DFT results

When the yttrium germanide YGe2 [P6/mmm, No. 191] is calculated with PBE, the ΔH_f is -0.5 eV/atom.